When a lithia(100) slab [P4_2/mnm, No. 136] (10.7 Å thick) is calculated with HISS, the ionization potential is 4.6 eV.

When a HgS2Te3Zn4(11-20) slab [R3m, No. 160] (8.3 Å thick) is calculated with r2SCAN+rVV10, the ionization potential is 5.5 eV.

We ran BEEF-vdW on a sheet of UO2F2 and found that its ionization potential is 9.3 eV.

We ran HSE06 on a Cd4HgS4Se(010) slab [Imm2, No. 44] (8.3 Å thick) and found that its ionization potential is 6.1 eV.

When a dicalcium stannate(100) slab [Pbam, No. 55] (14.3 Å thick) is calculated with SG4, the ionization potential is 5.4 eV.

When a sheet of cadmium(II) iodide is calculated with HSE03, the ionization potential is 6.9 eV.

When the (111) surface of vacancy-ordered double perovskite Rb2HfCl6 [Fm-3m] (17.5 Å film) is calculated with LDA, the ionization potential is 7.1 eV.

When a sheet of HgINO3 [Pnma, No. 62] (2-layer-thick film) is calculated with r2SCAN+D3(BJ), the ionization potential is 6.8 eV.